First-principles data

DFT (PBE) gives marcasite FeS₂ [Pnnm] an effective mass of electrons of 1.48 m₀.

DFT (PBEsol) predicts that YScAl2N4 [Pmm2] has an effective mass of electrons of 0.35 m₀.

DFT (LDA) predicts that Al₃InN₄ [I4/mmm] (remark: doubtful) has an effective mass of electrons of 0.33 m₀.

DFT (PBE) predicts that SnGeO₄ [P2₁/c] (biaxially strained by +2% in the (001) plane) has an effective mass of electrons of 0.17 m₀.

DFT (PBEsol) predicts that TiSi₂O₆ [C222] (remark: doubtful) has an effective mass of electrons of 3.16 m₀.

DFT (PBE) gives Pb₃Zr₂O₇ [I4/mmm] (under 6 GPa) an effective mass of electrons of 0.38 m₀.

DFT (r2SCAN) predicts that Y₂NBr₃ [Ibam] (under 4.5 GPa) has an effective mass of electrons of 1.04 m₀.

DFT (r2SCAN) gives In₂GaAlO₆ [Cm] (biaxially strained by -1.2% in the (100) plane) an effective mass of electrons of 0.26 m₀.

DFT (r2SCAN) gives WMoS4 [P-6m2] (+2.4% biaxial strain in the (0001) plane, other dimensions held) an effective mass of electrons of 0.62 m₀.

DFT (PBEsol) gives Sc₇AlN₈ [Fmm2] an effective mass of electrons of 0.40 m₀.

GFN1-xTB (tight binding) gives WMo₃S₈ [Imm2] an effective mass of electrons of 0.84 m₀.

DFT (PBEsol) gives Ba₂SrTi₃O₉ [P4mm] (biaxially strained by +1.2% in the (001) plane) an effective mass of electrons of 0.58 m₀.

DFT (PBEsol) predicts that MgZn₂O₃ [P3m1] (under 16 GPa) has an effective mass of electrons of 0.23 m₀.

DFT (PBE) predicts that BaTiSe₂H₂ [Pmm2] has an effective mass of electrons of 0.68 m₀.

DFT (PBEsol) gives Sn₂ZrTiO₆ [P4/mmm] (remark: doubtful) an effective mass of electrons of 0.73 m₀.

LAK predicts that Li₈HfO₆ [R3̄] has an effective mass of electrons of 1.59 m₀.

PBE+D3(BJ) gives In5Ga3Se6S2 [P3m1] (+0.8% uniaxial strain along [0001]) an effective mass of electrons of 0.10 m₀.

DFT (r2SCAN) predicts that α-SnCN₂H₅I₃ [Amm2] has an effective mass of electrons of 0.19 m₀.

DFT (PBEsol) predicts that CdHgZn₃S₅ [R3m] (biaxially strained by -1.5% in the (112̄0) plane) has an effective mass of electrons of 0.12 m₀.

vdW-DF-cx predicts that SnO2 [I4/m] (+1.6% uniaxial strain along [001], other dimensions held) has an effective mass of electrons of 0.28 m₀. As measured, unstrained SnO2 (P42/mnm) has an electron mass of 0.3 m_e (density-of-states).

r2SCAN+rVV10 gives YSc₂AlN₄ [Cm] (biaxially strained by -0.75% in the (100) plane) an effective mass of electrons of 0.30 m₀.

optB88-vdW gives CdSn₂MgO₄ [P4mm] (remark: doubtful) an effective mass of electrons of 0.45 m₀.

mBJ predicts that SnSiO₄ [C2] has an effective mass of electrons of 0.91 m₀.

DFT (PBE) predicts that PbCdS₂ [P3m1] (under 1 GPa) has an effective mass of electrons of 0.41 m₀.